First-principles data

* Au2PtBa3As3 (R32, no. 155): PET-OMat-S (machine-learned potential) (remark: without LO-TO splitting) ω_max(Γ) 193 cm⁻¹
* Al6Cu5Co (C2/m, no. 12): r2SCAN meta-GGA electronic DOS in a window of about ±0.4 eV centered on the Fermi energy 0.221 states/eV per atom, highest Γ-point phonon frequency of the simulation cell 348.6 cm⁻¹